Within r2SCAN+rVV10 with HSE06 band edges, the CuPN2(101) (I-42d)/Ba2PCl(10-14) (R-3m) heterojunction is found to have a valence-band offset (film minus the substrate) of -0.46 eV and a conduction-band offset (film minus the substrate) of 1.02 eV.
P-3m1 Pr2O2Se(01-11) on Fdd2 Ba3P4(010) was studied in r2SCAN+rVV10 with HSE06 band edges (remark: 4f levels left out), where its valence-band offset (film minus the substrate) equals -1.08 eV and its conduction-band offset (film minus the substrate) equals 0.85 eV.
the SrMoO4(112) (I41/a)/K2S3(010) (Cmc21) heterojunction was studied in r2SCAN+rVV10 with HSE06 band edges, where its valence-band offset (film minus the substrate) equals -2.72 eV and its conduction-band offset (film minus the substrate) equals 0.09 eV.
Within r2SCAN+rVV10 with HSE06 band edges, Pm-3m SrTiO3(110) on I-42d CuInS2(110) is found to have a valence-band offset (film minus the substrate) of -2.25 eV and a conduction-band offset (film minus the substrate) of -0.10 eV.
Within r2SCAN+rVV10 with dielectric-dependent hybrid r2SCAN band edges, the AgInTe2(001) (I-42d)/CdTe(100) (F-43m) heterojunction, fit 2 (remark: not checked against measurements) is found to have a valence-band offset (film minus the substrate) of 0.47 eV and a conduction-band offset (film minus the substrate) of -0.22 eV.
Within r2SCAN+rVV10 with HSE06 band edges, the Ta3N5(110) (Cmcm)/Ga2O3(01-12) (R-3c) heterojunction is found to have a valence-band offset (film minus the substrate) of 2.08 eV and a conduction-band offset (film minus the substrate) of -0.32 eV.
P63/mmc Sc2O2S(0001) on Immm Na2PtO2(011) was studied in r2SCAN+rVV10 with HSE06 band edges, where its valence-band offset (film minus the substrate) equals -0.81 eV and its conduction-band offset (film minus the substrate) equals -0.75 eV.
the AgAlTe2(110) (I-42d)/InGaSb2(112) (P-4m2) [zincblende (110)] heterojunction, fit 2 was studied in HSE (remark: not checked against measurements), where its valence-band offset (film minus the substrate) equals -0.86 eV and its conduction-band offset (film minus the substrate) equals 0.98 eV.
Within HSE, the BP(110) (F-43m)/GaN(110) (F-43m) heterojunction is found to have a valence-band offset (film minus the substrate) of 2.10 eV.
Within r2SCAN+rVV10 with HSE06 band edges, the CaCrO4(100) (I41/amd)/Ge(111) (Fd-3m) heterojunction is found to have a valence-band offset (film minus the substrate) of -3.39 eV and a conduction-band offset (film minus the substrate) of -0.51 eV.
Within r2SCAN+rVV10 with HSE06 band edges, the ZnSiAs2(110) (I-42d)/RbHgF3(110) (Pm-3m) heterojunction is found to have a valence-band offset (film minus the substrate) of 2.05 eV and a conduction-band offset (film minus the substrate) of 1.52 eV.
the Si(110) (Fd-3m)/AlSb(110) (F-43m) heterojunction was studied in r2SCAN+rVV10 with HSE06 band edges, where its valence-band offset (film minus the substrate) equals 0.23 eV and its conduction-band offset (film minus the substrate) equals -0.21 eV.